ilmenite-type lithium metaarsenate (R-3, #148), free carriers (electrons) by HSE06 with spin–orbit coupling -> Seebeck coefficient α for a doping density of 1e+18/cm³ at 900 K -560 μV/K, Seebeck coefficient α for a doping density of 1e+19/cm³ at 900 K -363 μV/K, Seebeck coefficient α for a doping density of 1e+20/cm³ at 900 K -178 μV/K
trigonal Dy2O2(CN2) (P-3m1, #164), p-type carriers by DFT-HSE06 -> Seebeck coefficient α for a doping density of 1e+18/cm³ at 900 K 826 μV/K, Seebeck coefficient α for a doping density of 1e+19/cm³ at 900 K 627 μV/K, Seebeck coefficient α for a doping density of 1e+20/cm³ at 900 K 429 μV/K, Seebeck coefficient α for a doping density of 1e+21/cm³ at 900 K 233 μV/K